First-principles data

Crystal  Space group  System  Theory  Remark  Result
RuSi  Pm-3m  Al diffusion by exchange with a vacancy, at a Si lattice site with a paired Si vacancy, rich limits bounded by the pure elements or by spontaneously forming vacancies, no competing compounds included  PBEsol on r2SCAN geometries  the same calculation in r2SCAN missed its lab check; diffusion in real samples may be far faster  Ea for diffusion, equilibrium cv, Ru-rich 2.64 eV; Ea for diffusion, equilibrium cv, Si-rich 3.56 eV
Ga dangling bond back-bonded to three N atoms near the interface of SiO2 on the polar faces of GaN  -  0.7 Å into the GaN from interface 1, the Ga face, (0001), of GaN against SiO2, total charge 0, reaction: among the atoms of Ga-H + HCl, a step that breaks Ga-H and O-H and forms Ga-Cl and H-H  HSE06 hybrid DFT  one path at one site in one model; a more direct path may be much lower; not checked against measurements  Ea (forward) 0.45 eV; backward barrier 0.54 eV
Mn on an Al site at the Al-terminated θ-CuAl2(001)/Ta-terminated WC-type TaN(0001) coincidence interface  -  one solute per 1.08 nm² of interface, lattice-matched at 3:15 surface cells with a 15° twist, mismatch strain of 0.1% and -3.7% taken up by TaN  r2SCAN meta-GGA  not checked against measurements; an idealized interface, with no sites tried inside the TaN  energy of the solute at its most stable segregation site minus that on a substitutional site in bulk CuAl2 -0.32 eV
amorphous indium gallium zinc oxide with an atomic ratio of In:Ga:Zn = 3:2:1  -  Ga atom (bonded to 4 O at 1.83 to 1.93 Å), melt-quench model no. 3, without defects  LAK on r2SCAN geometries  such values missed their lab check; a learned potential made the glass  C_Q(⁷¹Ga) 21.3 MHz
α-Ga2O3 (R-3c) with Sn/(Sn+Ga) = 6.25% (2.6×10²¹ cm⁻³)  -  periodic neutral impurities, r2SCAN lattice of the undoped host, spin-orbit coupling neglected  r2SCAN meta-GGA  not checked against measurements  EF relative to the CB edge (undoped host, rigid bands, equal number of added electrons) 1.804 eV; N(EF) of the undoped host with rigid bands filled to the same electron concentration 3e+21 per eV per cm³
bare ZnO(10-10) in the wurtzite structure  -  ordered monolayer of the phosphonic acid C6H7O3P (R-PO(OH)2 → RPO3H* + H*, R = phenyl, H* on a surface anion), surface density 3.98 molecules per nm², 2 in each cell  rev-vdW-DF2  this kind of calculation missed its lab check; protons moved, so the layer isn't quite the equation's product  film thickness from the topmost atom of the uncoated substrate to the topmost atom of the monolayer, ignoring hydrogen 6.8 angstrom
a bilayer of SnSSe (S-Sn-Se from the bottom) on PtSe2 in AbC CaB stacking  -  sites lettered from the bottom, anions in capitals, strained to a common lattice  DFT-LDA  not checked against measurements; rough, as the gap is nearly or fully closed  E − E(AbC AbC) 132.95 meV per unit cell; interlayer distance between facing atomic planes 3.649 angstrom; change in electrostatic potential from the bottom vacuum to the top vacuum 343.4 mV
α-quartz SiO2  -  As atom occupying a Si lattice site next to an Al atom occupying a Si lattice site (As_Si–Al_Si), lowest-energy configuration for each charge state  HSE06 hybrid DFT  the pair may not be bound; not checked against measurements  hydrostatic strain-induced shift in formation energy for charge state q = -2 at ΔV/V = -1.5%, with EF at the valence band maximum 79 meV; hydrostatic strain-induced shift in formation energy for charge state q = -2 at ΔV/V = +1.5%, with EF at the valence band maximum -79 meV; change in defect formation energy at -2% biaxial strain in the (001) plane for charge state -2, with the Fermi level at the VBM 139 meV; change in defect formation energy at +2% biaxial strain in the (001) plane for charge state -2, with the Fermi level at the VBM -155 meV; ΔE_form (-1% strain, uniaxial stress ∥ [100], q = -2, EF at VBM, most stable orientation) 14 meV; ΔE_form (+1% strain, uniaxial stress ∥ [100], q = -2, EF at VBM, most stable orientation) -65 meV
Si3N4 on polar GaN surfaces  -  N dangling bond (backed by three Ga) (charge -1; 0.8 Å into the GaN from the interface at the N face (000-1) of GaN; nearest its centre are N at 0.0 Å, Ga at 1.8 Å and Ga at 1.9 Å) in a stack  PBEsol on HSE06 geometries  atoms' shifts narrowly missed their lab check; one small model of the interface  initial-state contribution to the defect-induced N 1s binding-energy shift ΔEB of an individual atom 3.2 Å from the defect center (algebraically 3rd highest of 3 distinct shifts at that distance) -0.58 eV; initial-state N 1s binding-energy shift caused by the defect, mean over 4 atoms 3.2 Å from the defect's centre, the 2nd highest in value of 3 sorts there -0.45 eV; defect-induced N 1s core-level binding energy shift (initial-state approximation, single atom at 3.2 Å from the defect centre, highest-valued of 3 groups there) -0.40 eV; initial-state N 1s BE with the defect minus that without it, for one atom 3.4 Å from the defect center -0.52 eV
GaS multilayer of 4 layers with stacking sequence AbbA, CaaC, AbbA, BccB  -  atomic planes listed from the bottom, A/B/C for anions and a/b/c for cations  rev-vdW-DF2  not checked against measurements; this method probably binds layers somewhat too strongly  interlayer binding energy per van der Waals gap 15.89 meV Å⁻²
BAs  F-43m  stretched along [111] with all other stress components relaxed to a constant 2 GPa hydrostatic tension, stress and strain in excess of their hydrostatic values  r2SCAN meta-GGA  -  transverse strain perpendicular to the loading direction and to [1-10] at 14.1% tensile strain -0.5 %; transverse strain perpendicular to the loading direction and to [1-10] at 15% tensile strain -0.5 %; transverse strain perpendicular to the loading direction and to [1-10] at 16.2% tensile strain -0.6 %; transverse strain perpendicular to the loading direction and to [1-10] at 17.5% tensile strain -0.6 %
Bi on Ru's site in amorphous Ru50Ti50  -  mean over sites  RPBE on r2SCAN geometries  the same calculation in r2SCAN missed its lab check; a learned potential made the glass; some hops end in hardly any well; only 2 sites gave a value; sites were chosen for an easy hop of the host's atom  difference in vacancy-mediated diffusion activation energy from Ru self-diffusion, taken as barrier difference less vacancy binding energy -0.98 eV
amorphous ternary oxide containing indium and gallium in a mole ratio of 1 to 5  -  O atom (neighbours Ga at 1.89 Å (which has 4 O), Ga at 1.92 Å (4 O), Ga at 1.96 Å (4 O); H at 2.20 Å; 1.86 Å from the defect) at an O vacancy holding one H (charge +1; as H on metal; the missing O was bonded to 3 Ga; nearest metals Ga at 1.8 Å, Ga at 1.9 Å, Ga at 2.2 Å, Ga at 3.6 Å and Ga at 3.8 Å)  LAK on r2SCAN geometries  such values missed their lab check; a learned potential made the glass  ¹⁷O quadrupolar coupling constant C_Q 5.42 MHz; quadrupolar asymmetry parameter ηQ 0.22
zinc-blende AlAs  -  H in an interstitial position next to H in an interstitial position (H_i–H_i), 0 charge state, pseudo-D2d  RPBE at r2SCAN's lattice  -  d(H–H) at the defect (64-site cell, 1 k-point) 0.768 angstrom
an N dangling bond (backed by two Si) near the interface of Si3N4 on the polar faces of Al0.25Ga0.75N  -  2.4 Å into the amorphous Si3N4 from interface 2, the N face, (000-1), of Al0.25Ga0.75N against Si3N4, total charge 0, reaction: N-H + H′2 → N-H′ + HH′  HSE06 hybrid DFT  one path at one site in one model; an end point may not be fully relaxed; more than one step, with one saddle converged; not checked against measurements  ETS − [E(neutral passivated site) + E(H2, gas)] 1.54 eV
aqueous species Hf(C7H4O3)(H2O)6²⁺  -  square antiprismatic, singlet, ligand bound by 1 carboxyl O and 1 phenolic O; ligand, in any protonation state: salicylate  ωB97M-V/SMD//B3LYP-D4 with 12 explicit outer waters  -  total outer-water charge (IAO) 0.74 e
SiC  F-43m  interstitial C at the Si-core 90° Lomer dislocation, Burgers vector 1/2⟨110⟩, line along ⟨110⟩, glide plane (001), core structure: 5/7 ring, one defect per 12.3 Å of line  dielectric-dependent r2SCAN hybrid on r2SCAN geometries  the same calculation in r2SCAN missed its lab check in Si; the crystal between the cell's cores is strongly sheared  segregation energy to the dislocation for charge state +1, sign chosen so that positive means attraction 4.06 eV
amorphous ternary oxide containing indium and gallium in a mole ratio of 1 to 1  -  H atom (of a hydroxyl; nearest O at 0.979 and 2.12 Å; its O has Ga at 2.15 Å (which has 5 O), In at 2.16 Å (5 O), In at 2.35 Å (6 O)) at interstitial H (charge +1; as a hydroxyl; nearest metals Ga at 2.5 Å, In at 2.6 Å, In at 2.9 Å, Ga at 3.1 Å and Ga at 3.2 Å)  LAK on r2SCAN geometries  such values missed their lab check, which had only other elements; a learned potential made the glass  ²H quadrupole coupling constant C_Q 0.257 MHz; quadrupolar asymmetry parameter ηQ 0.07
amorphous In-Ga oxide (In:Ga = 1:2)  -  O atom (neighbours Ga at 1.85 Å (which has 4 O), Ga at 1.87 Å (4 O), In at 2.21 Å (5 O); 3.74 Å from the defect) at an O vacancy holding one H (charge +1; as H on metal; the missing O was bonded to 1 In and 2 Ga; nearest metals Ga at 1.8 Å, Ga at 1.9 Å, In at 2.1 Å, Ga at 3.0 Å and Ga at 3.3 Å)  HSE06 on r2SCAN geometries  such values missed their lab check; a learned potential made the glass  ¹⁷O quadrupolar coupling constant C_Q 5.02 MHz; quadrupolar asymmetry parameter ηQ 0.51
amorphous indium gallium zinc oxide with an atomic ratio of In:Ga:Zn = 4:2:3  -  O atom (bonded to 2 In and 1 Ga; 3.60 Å from the defect) at an O vacancy with one H 3.7 Å away (charge -1; as H on metal; the missing O was bonded to 1 In, 1 Ga and 2 Zn; the metals nearest to the vacant site are Zn at 1.6 Å, In at 2.0 Å, In at 2.2 Å, Zn at 2.3 Å and Ga at 3.0 Å)  r2SCAN meta-GGA  such values missed their lab check; a learned potential made the glass; it may ionize in a larger cell; metals trap two of the electrons, and in HSE06 such forms are almost never as stable as charge +1; the sign means little, as η is near 1  ¹⁷O quadrupolar coupling constant C_Q -5.14 MHz; quadrupolar asymmetry parameter ηQ 0.97
gas-phase dissociation Sn(OH)(iPr-amd)⁻ → Sn(iPr-amd) + OH⁻  -  iPr-amd: N,N'-diisopropylacetamidinato  ωB97M-V//ωB97X-D3(BJ)  not checked against measurements; the ion is at best metastable; a dipole-bound anion wouldn't show in this basis  E_diss at 0 K 2.18 eV
dissociation of adsorbed H2O into adsorbed OH and H on the Ir(211) surface precovered with 1.6 MeCp ligands per nm²  -  lateral cell area: 1.82 nm²  harmonic transition-state theory on RPBE//rev-vdW-DF2  -  log10(k1/s⁻¹), forward step, T = 200 °C 8.4; log10(k1/s⁻¹), forward step, T = 300 °C 9.2; log10(k1/s⁻¹), forward step, T = 400 °C 9.7; log10 of the reverse rate coefficient in s⁻¹ per surface site at 300 °C, for unit coverages of the reacting species 3.0
Al atom dissolved interstitially in amorphous Hf2Si2O5N2  -  most stable site in each amorphous cell, cell-averaged  PBEsol on r2SCAN geometries  not checked against measurements; a learned potential made the glass; charge or spin leaves the guest in some cells; a charge between them is left out, as it didn't stay on the guest  transition level (+/3+) above Ev 1.89 eV
clean (111) surface of platinum  -  band of the antisymmetric Ru-O stretch of O bonded to Pt and Ru (one mode per cell) at the reacting site after the step RuO4 → RuO3* + O*, A_cell = 1.1 nm²  DFT (PBEsol)  such values missed their lab check in r2SCAN+rVV10; the product may have lower forms  harmonic frequency 722 cm^-1